DFT results

Compound	Symmetry	Case	Method	Remark	Result
HfZrO4	Pc	F on O's site next to interstitial H, on the O site with 1 Hf + 2 Zr neighbours at a mean 2.11 Å, net spin 0 μB at charge 0 and 1 μB at charge -1	HISS	one charge is never the lowest (negative U); from an extrapolated curve; such values missed their lab check	E(q = -1, Req of q = 0) − E(q = -1, Req of q = -1) 0.99 eV; Huang–Rhys factor on the q = -1 potential energy surface, starting from the q = 0 structure 29
a-InGaZnO (In:Ga:Zn = 5:1:6)	-	O atom (bonded to 1 In and 3 Zn; 2.96 Å from the defect) at an O vacancy holding one H (charge +1; as H on metal; the missing O was bonded to 1 In and 2 Zn; nearest metals Zn at 1.9 Å, Zn at 2.0 Å, In at 2.3 Å, Zn at 2.8 Å and Zn at 3.1 Å)	LAK on r2SCAN geometries	such values missed their lab check; a learned potential made the glass; includes a lasting rearrangement of the glass	electric quadrupole coupling constant C_Q of the O-17 nucleus -1.83 MHz
oxygen interstitial (O_i) in a-In-Ga-Zn-O with In:Ga:Zn = 2:1:3	-	mean over sites	HSE06 (relaxed in HSE06)	a learned potential made the glass; not checked against measurements; it may sooner change its charge at some sites; a lower hop is often missed; the sites that gave a value needn't be typical	lowest single-hop barrier (charge -2, the spare oxide ion moves on) 0.98 eV
α-cristobalite SiO₂(101) with a single-silanol density of 4.9 nm⁻²	-	reaction O-AlEt2* + N2O → O-AlEt(OEt)* + N2 (oxidant's insertion; following O-H* + AlEt3 → O-AlEt2* + C2H6; the grafted Al is bonded to one O and one OH of the surface), 1.63 nm² cell	RPBE//r2SCAN+rVV10	not checked against measurements	ΔE‡ relative to the adsorbed reactants 1.49 eV; transition state energy ETS referenced to the non-interacting reactants 1.64 eV; reverse barrier from the adsorbed products 5.02 eV; largest energy rise from any state to any later state along the reaction coordinate, including product desorption 1.64 eV
an S vacancy with added H near the interface of h-BN on monolayer MoS2	-	1.5 Å into the monolayer MoS2 from interface 1	r2SCAN+rVV10	one site in one model; the defect moves or rebonds away from this site; includes a wider rearrangement of the stack; not checked against measurements	binding energy (positive if bound) relative to interstitial H 0.5 Å into the h-BN (Fermi level at the VBM of monolayer MoS2) 0.58 eV; binding energy (positive if bound) relative to interstitial H 0.5 Å into the h-BN (Fermi level at mid-gap of monolayer MoS2) 0.84 eV
IrSi	Pnma	interstitial Br, most stable site, Br taken from HBr with release of H2	PBEsol on rescaled r2SCAN geometries	not checked against measurements; the lowest interstitial has a host atom off its site, which may take a high barrier to reach; the small cell strains the interstitial, raising its energy	solution energy E_sol excluding zero-point energy 6.11 eV; solution energy with zero-point vibrational energy (ZPVE) evaluated at the r2SCAN level 6.11 eV
Ti(N(CH3)2)4 adsorbed on Si-terminated C54-TiSi2(111) precovered with 5.5 I per nm²	-	1.82 nm² cell	rev-vdW-DF2	-	q_Bader(ads) 0.09 e; work function shift upon adsorption -0.45 eV; maximum harmonic vibrational wavenumber of the adsorbate 3014 cm-1
an As dangling bond (backed by one As, one Ga and one In) with added SH near the interface of Al2O3 on As-terminated In0.5Ga0.5As(001)	-	0.9 Å into the In0.5Ga0.5As from interface 1, the upper As-terminated (001) face of In0.5Ga0.5As against Al2O3	TASK	one site in one model; shallow levels aren't counted; a lower structure may be missing; the passivant also bonds to other atoms; the passivant doesn't stay bonded at the defect; the defect moves or rebonds away from this site	lowest-energy charge state with the Fermi level at the In₀.₅Ga₀.₅As valence band edge 0.00 e; stable charge state for the Fermi level at the In₀.₅Ga₀.₅As conduction band minimum -2 e
WSe₂	-	knocked-on tungsten atom, 2H polytype, bonded to 6 Se, 150-atom cell at 0 K, at r2SCAN+rVV10's lattice, kicked about 3° off [-1010], 38° from pointing at a bonded neighbour, on a line that passes 1.6 Å from the W atom 2.9 Å ahead, one trajectory after a recoil of 42.8 eV	PBEsol on r2SCAN geometries	not checked against measurements	maximum potential energy along the trajectory relative to the perfect crystal 29.70 eV
*PtF₆ + *B → *PtF₅ + *BF on Pt(111)	-	-	RPBE//rev-vdW-DF2	-	ETS − EIS, with the reactants adsorbed separately as the initial state 0.35 eV
amorphous gallium zinc oxide with an atomic Ga:Zn ratio of 2:1	-	Ga atom (bonded to 4 O; 3.80 Å from the defect) at an O vacancy (charge 0; the missing O was bonded to 2 Ga and 1 Zn; nearest metals Ga at 1.4 Å, Ga at 1.7 Å, Zn at 2.1 Å, Ga at 3.5 Å and Ga at 3.8 Å)	LAK on r2SCAN geometries	such values missed their lab check; a learned potential made the glass	⁷¹Ga C_Q -12.3 MHz
trigonal Ta₂N	#162	vacancy-assisted iron migration, on Ta's site, paired with a vacancy of Ta, rich limits set by the pure elements or spontaneous vacancies, ignoring other compounds	RPBE on r2SCAN geometries	the same calculation in r2SCAN missed its lab check; diffusion in real samples may be far faster	Ta-rich activation energy for diffusion via equilibrium vacancies 4.97 eV; N-rich activation energy for diffusion via equilibrium vacancies 3.80 eV